Calculated properties

Q: What does r2SCAN meta-GGA give for the (-111) surface of MnGa7Al24N32 (Cm)?
A: The surface energy γ is 2.29 J m-2.